DFT-PBE gives Al4C3 in R-3m (at the lattice parameters of Ga4C3) an average distance from each atom to its closest neighbor of 2.035 Å and a mean first-shell distance ⟨R⟩ for the Al site of 2.100 Å. DFT (LDA) predicts that VGe2Sb in P3m1 has an atomic volume of 21.9 Å³ per atom. HSE06@PBE predicts that ZrGeTe4 in Cmc21 ([100], [001] shear strain component = +1.5%) has a theoretical min. direct gap of 0.785 eV. DFT-PBE gives SnSiO4 in C2 (ε_biax = -3% in the (001) plane, all other strains zero) an average distance from each atom to its closest neighbor of 1.707 Å, a shortest Si–X distance (X in the first shell) of 1.620 Å and a first-shell Si bond distance (max.) of 1.644 Å. DFT-r2SCAN gives Pt4GeV in P-6m2 (ε_biax = -2.4% in the (0001) plane) a strain along the (0001) plane normal of 2.716 %. DFT-r2SCAN gives Li4Pt2AgAl in R-3m (remark: doubtful: it includes the strain energy of another functional's geometry) an enthalpy of formation of -0.46 eV per atom. DFT-PBE gives CuRu2P2I2 in F-43m a N(E) within ~0.4 eV of EF of 0.439 states/eV per atom. DFT-r2SCAN predicts that cubic Cs3AlF6 in Fm-3m (+0.5% uniaxial strain along [110]) (remark: without LO-TO splitting) has a highest optical phonon frequency at Γ of 566 cm-1. MACE-MPA-0 (machine-learned potential) predicts that Cr3VSi4 in R3 has a C44 of 96.79 GPa. DFT (LDA) gives ZrMoMn2Ru4 in R-3m (-1.5% biaxial strain in the (0001) plane) a N(E) within ~0.2 eV of EF of 0.782 states/eV per atom, a spin polarization ratio near the Fermi energy of 49.44 % and a largest local spin magnetic moment μ_spin of 3.137 μB. MACE-MPA-0 (machine-learned potential) predicts that WCrB8 in C2/m (ε_biax = +1.2% in the (001) plane) has an atomic volume of 8.2 Å³ per atom. DFT-PBEsol predicts that Pb4Te3Se in Pm-3m has an atomic volume of 32.0 Å³ per atom. DFT-PBE predicts that an ultrathin sheet of BiIn2SbTe6 (uniaxially strained by -2% along a shortest lattice vector) (remark: doubtful: the gap is so narrow that the bands may be inverted) has a direction-averaged hole mass mh (harmonic mean) of 0.470 m0. DFT-PBEsol gives MgCd3Mn4O8 in P3m1 (remark: not the ground state) a ρ of 5.263 g/cm3, an average distance from each atom to its closest neighbor of 2.031 Å, a lattice parameter a of 6.825 Å, a cell length c of 5.548 Å and a mean Mn-site bond distance (CN = 4) of 2.035 Å. MACE-MPA-0+D3(BJ) (machine-learned potential) predicts that Ta2Mo2O11 in R-3m (under an applied pressure of 8 GPa) (remark: without LO-TO splitting) has a highest optical phonon frequency at Γ of 1059 cm-1. DFT-PBE predicts that chalcopyrite CuInSe2 (ε_biax = +2% in the (001) plane, all other strains zero) has an average distance from each atom to its closest neighbor of 2.535 Å, a shortest Se–X distance (X in the first shell) of 2.486 Å and a first-shell Se bond distance (max.) of 2.682 Å. PET-OMat-S (machine-learned potential) predicts that Ru4GeSi3 in R3 has a compression modulus of 187 GPa. DFT-r2SCAN predicts that ScAlNb2O8 in C222 (ε_biax = +3.6% in the (010) plane) has an atomic volume of 12.7 Å³ per atom. vdW-DF-C09 predicts that SnMoS4 in P3m1 has an atomic volume of 19.7 Å³ per atom. DFT-PBE predicts that Sr2ZrRuO6 in C2/m (under uniaxial strain of -1.6% in the [001] direction) has a N(E) within ~0.2 eV of EF of 0.271 states/eV per atom, a spin polarization ratio near the Fermi energy of -98.77 %, a largest local spin magnetic moment μ_spin of 1.407 μB, a strain energy Es of 2.257 meV atom⁻¹ and a σ (uniaxial, tension positive) of -3.256 GPa. MACE-MPA-0 (machine-learned potential) gives Mg3Cd5O8 in P3m1 a GH of 25.90 GPa, a Young's modulus (Voigt–Reuss–Hill average) of 71.04 GPa, a C11 of 121.8 GPa, a C12 of 66.94 GPa, a C13 of 74.47 GPa and a C33 of 165.5 GPa. BLYP predicts that PbRu2SnO6 in P4/mmm (remark: doubtful: it includes the strain energy of another functional's geometry) has an enthalpy of formation of -0.92 eV per atom. PW91 predicts that NbNiGe2Si2 in F222 has a N(E) within ~0.2 eV of EF of 0.661 states/eV per atom. DFT-PBE gives GeSi3O8 in C2 (ε_biax = +4.5% in the (001) plane) an atomic volume of 16.6 Å³ per atom. DFT (LDA) predicts that Ni3Ag3Al2 in Pmm2 has a N(E) within ~0.2 eV of EF of 0.550 states/eV per atom. DFT-PBEsol predicts that HfMoSe4 in Cmmm has an atomic volume of 23.0 Å³ per atom. DFT-PBEsol gives Ti2ZnSn in Pmmm (under an applied pressure of 4.5 GPa) a N(E) within ~0.2 eV of EF of 0.733 states/eV per atom and a Fermi velocity averaged over the Fermi surface of 3.313 10⁵ m/s. DFT-PBE gives Hf3TiN4 in Pm-3m (ε_biax = +3% in the (001) plane, all other strains zero) a N(E) within ~0.2 eV of EF of 0.428 states/eV per atom, a strain energy Es of 36.89 meV atom⁻¹ and an average in-plane normal stress (+ tensile, − compressive) of 16.64 GPa. DFT-PBEsol gives ScMn2AlC in P4/mmm (opposite spins on successive (001) layers) a total magnetic moment per atom of 0.00 Bohr magnetons per atom. SCAN gives an ultrathin sheet of Ga4Se3S a theoretical electronic band gap of 2.59 eV. DFT-PBEsol gives an ultrathin sheet of TaMoS4 (in-plane εxx = εyy = +1.5%) a vacuum work function of 6.03 eV. PBE+D3(BJ) predicts that W3MoSe4Te4 in Pmm2 (under uniaxial strain of -1% in the [001] direction) has a lattice parameter a of 3.399 Å, a cell length b of 13.43 Å, a cell length c of 5.806 Å, a ρ of 9.233 g/cm3, an average distance from each atom to its closest neighbor of 2.592 Å and a shortest Mo–X distance (X in the first shell) of 2.547 Å.